First-principles data

r²SCAN+rVV10 predicts that the band of the bend of OH bonded to Si (mixed with the Si-O stretch of OH bonded to Si; 2 modes per cell) at the reacting site before the step O-HfBr3* + NH3 → O-HfBr2(NH2)* + HBr (earlier: HfBr4 binds at O-H and loses Br as HBr) on α-cristobalite SiO2(101) slab bearing 4.9 single silanols (≡Si-OH) per square nanometer of surface (1.6 nm² cell) (remark: not checked against measurements) has an IR intensity per cell from the dynamic dipole normal to the surface of 140 km/mol.

rev-vdW-DF2 gives the band of the twist of GeH2 bonded to two Ge (one mode per cell) at the reacting site after the step Ge2H6(g) → Ge2H5* + H* (at the two atoms of one dimer (bare Si and bare Ge)) on Si(001)-2×1 with all other surface sites capped by H (2.4 nm² cell) (remark: not checked against measurements; the product may have lower forms) an IR intensity per cell from the dynamic dipole normal to the surface of 12 km/mol.

r²SCAN+rVV10 predicts that the band of the rock of SiH2 bonded to two O (mixed with the skeletal bend at SiH2 bonded to two O; one mode per cell) at the reacting site after the step O-SiH3* + H2O → O-SiH2(OH)* + H2 (earlier: SiH3(NiPr2) binds at O-H and loses NiPr2 as HNiPr2) on amorphous InGaZnO4 with 6.9 OH/nm² (1.2 nm² cell) (remark: not checked against measurements; one small patch, and a learned potential made the glass; the product may have lower forms) has an IR intensity per cell from the dynamic dipole normal to the surface of 54 km/mol.